Calculated properties

formula	space group	theory	remark	result
BeAlAsTe	Pmn21	DFT-r2SCAN	-	enthalpy of formation -0.5 eV atom⁻¹
HgZn2SbI3	Pmm2	r²SCAN+rVV10	-	magnetic moment 0.0 μ_B/atom
VSbO3	R-3	r²SCAN+rVV10	the magnetic order is undecided	magnetic moment 0.0 μ_B/atom
AgMg2AlS4	Cmmm	r²SCAN+rVV10	-	average volume per atom 17 Å^3/atom